β-Ga2O3 [C2/m], interstitial O, charge -2, Cs symmetry, atom: the defect's O, with 4 Ga and 3 O as neighbours / DFT-r2SCAN / on-site force constant along the stiffest axis (all other atoms fixed): 15.9 eV/Å² / second-largest eigenvalue of the single-atom Hessian (all other atoms frozen): 12.7 eV/Å² / on-site IFC (softest axis, other atoms fixed): 9.47 eV/Å²
MgO [Fm-3m], B on Mg's site next to Na on Mg's site, charge 0, Cs symmetry, atom: the defect's Na, with 6 O and 1 B as neighbours / DFT-r2SCAN / on-site force constant along the stiffest axis (all other atoms fixed): 13.0 eV/Å² / second-largest eigenvalue of the single-atom Hessian (all other atoms frozen): 9.87 eV/Å² / on-site IFC (softest axis, other atoms fixed): 8.85 eV/Å²
α-quartz SiO2 [P3221], N on O's site next to interstitial F, charge -1, C1 symmetry, atom: the defect's F, with 1 Si as neighbours / DFT-r2SCAN / on-site force constant along the stiffest axis (all other atoms fixed): 19.7 eV/Å² / second-largest eigenvalue of the single-atom Hessian (all other atoms frozen): 7.63 eV/Å² / on-site IFC (softest axis, other atoms fixed): 4.39 eV/Å²
monoclinic zirconium(IV) oxide, carbon–carbon complex (CO–CO), charge +2, at a 3-fold site of O, C1 symmetry, atom: the other of the defect's two C, with 1 C and 3 Zr as neighbours / DFT-r2SCAN (remark: the structure may be metastable in r2SCAN) / on-site force constant along the stiffest axis (all other atoms fixed): 83.4 eV/Å² / second-largest eigenvalue of the single-atom Hessian (all other atoms frozen): 8.34 eV/Å² / on-site IFC (softest axis, other atoms fixed): 6.36 eV/Å²
ordered Hf0.5Zr0.5O2 [Pc, no. 7], hydrogen–silicon complex (H_i–Si_Hf), polar orthorhombic phase, Hf and Zr in alternate (001) planes, charge -1, C1 symmetry, atom: the defect's Si, with 1 H and 3 O as neighbours / DFT-r2SCAN / on-site force constant along the stiffest axis (all other atoms fixed): 47.4 eV/Å² / second-largest eigenvalue of the single-atom Hessian (all other atoms frozen): 39.2 eV/Å² / on-site IFC (softest axis, other atoms fixed): 34.2 eV/Å²
β-trisilicon tetranitride [P6_3/m, no. 176], carbon–boron complex (CSi–BSi), charge 0, C1 symmetry, atom: the defect's B, with 4 N as neighbours / DFT-r2SCAN / on-site force constant along the stiffest axis (all other atoms fixed): 26.0 eV/Å² / second-largest eigenvalue of the single-atom Hessian (all other atoms frozen): 21.5 eV/Å² / on-site IFC (softest axis, other atoms fixed): 11.9 eV/Å²
diamond cubic elemental silicon, oxygen–nitrogen complex (O_i–N_Si), charge 0, C1 symmetry, atom: the defect's O, with 2 Si as neighbours / DFT-r2SCAN / on-site force constant along the stiffest axis (all other atoms fixed): 55.2 eV/Å² / second-largest eigenvalue of the single-atom Hessian (all other atoms frozen): 5.50 eV/Å² / on-site IFC (softest axis, other atoms fixed): 2.17 eV/Å²
C (carbon) [Fd-3m, no. 227], interstitial hydrogen (H_i), charge 0, D3d symmetry, atom: the defect's H, with 2 C as neighbours / DFT-r2SCAN / on-site force constant along the stiffest axis (all other atoms fixed): 26.1 eV/Å² / second-largest eigenvalue of the single-atom Hessian (all other atoms frozen): 4.09 eV/Å² / on-site IFC (softest axis, other atoms fixed): 4.05 eV/Å² / harmonic zero-point energy difference (H minus D): 85 meV
4H-carborundum [P6_3mc, no. 186], nitrogen–nitrogen complex (N_i–N_i), 4H polytype, charge 0, C1 symmetry, atom: the defect's N with the shorter distance to its nearest C, with 1 C and 2 Si as neighbours / DFT-r2SCAN / on-site force constant along the stiffest axis (all other atoms fixed): 71.8 eV/Å² / second-largest eigenvalue of the single-atom Hessian (all other atoms frozen): 33.3 eV/Å² / on-site IFC (softest axis, other atoms fixed): 6.02 eV/Å²
InGaZnO4 (indium gallium zinc oxide) [P2/m, no. 10], oxygen–aluminum complex (O_i–Al_Ga), Ga and Zn ordered in rows, charge +1, C1 but nearly Cs symmetry, atom: the defect's Al, with 5 O as neighbours / DFT-r2SCAN (remark: a nearby empty level may soften the modes too much) / on-site force constant along the stiffest axis (all other atoms fixed): 24.5 eV/Å² / second-largest eigenvalue of the single-atom Hessian (all other atoms frozen): 23.9 eV/Å² / on-site IFC (softest axis, other atoms fixed): 20.4 eV/Å²
monoclinic hafnium(IV) oxide [P2_1/c, no. 14], oxygen–hydrogen complex (O_i–H_i), charge +1, at a 3-fold site of O, C1 symmetry, atom: the defect's H, with 1 O and 1 Hf as neighbours / DFT-r2SCAN / on-site force constant along the stiffest axis (all other atoms fixed): 43.5 eV/Å² / second-largest eigenvalue of the single-atom Hessian (all other atoms frozen): 2.83 eV/Å² / on-site IFC (softest axis, other atoms fixed): 2.38 eV/Å² / harmonic zero-point energy difference (H minus D): 90 meV
hafnon (hafnium(IV) silicate), vacancy–fluorine complex (VSi–FO), charge -3, Cs symmetry, atom: the defect's F, with 2 Hf and 1 O as neighbours / DFT-r2SCAN / on-site force constant along the stiffest axis (all other atoms fixed): 17.1 eV/Å² / second-largest eigenvalue of the single-atom Hessian (all other atoms frozen): 8.43 eV/Å² / on-site IFC (softest axis, other atoms fixed): 2.46 eV/Å²